clean tungsten (110) surface, reaction Hf(NMe2)4 → C8H23HfN4* + H* (by C-H scission; Hf(NMe2)4 = tetrakis(dimethylamido)hafnium) at a full inhibitor layer of butanethiol (bound by BuSH → C4H9S* + ½ H2; 6.1 per nm²), less one molecule per cell,, 1.48 nm² cell, gas at 10 Pa / transition-state theory on optB88-vdW//r2SCAN+rVV10 (remark: not checked against measurements; a higher saddle may lie on the way; an unconfirmed saddle; the reference layer relaxed to a lower form; with estimated vibrations) / Arrhenius activation energy referenced to the adsorbed state at 250 °C 2.70 eV / common logarithm of the forward reaction rate coefficient (per second, from the adsorbed state) at 250 °C -17.5 / log10 of the reaction probability at 250 °C -29.3
OH-covered wurtzite CoO(0001) (5.7 bridging OH/nm²) as a model for the native oxide on Co, tetrakis(dimethylamido)hafnium adsorbed on a full inhibitor layer of butylphosphonic acid (bound by BuPO3H2 → PC4H10O3* + H*; 2.8 per nm²), 1.40 nm² cell / transition-state theory on rev-vdW-DF2//r2SCAN+rVV10 (remark: not checked against measurements; this method nearly closes the oxide's gap; with estimated vibrations) / Arrhenius E_a for molecular desorption at 250 °C 0.75 eV / log10 of the first-order rate constant for molecular desorption in s⁻¹ at 150 °C 10.1 / log10 of the first-order rate constant for molecular desorption in s⁻¹ at 250 °C 11.9 / log10 of the first-order rate constant for molecular desorption in s⁻¹ at 350 °C 13.0